Calculated properties

1. trigonal GaBNP [P3m1], (11-20) surface, 6.4 Å film: PET-OMat-S (machine-learned potential) surface formation energy 0.94 J/m^2
2. tetragonal Pd4RuSc5 [P4/mmm], (110) surface, 6.9 Å film: DFT-HSE06 (remark: doubtful: it includes the strain energy of another functional's geometry) surface formation energy 1.49 J/m^2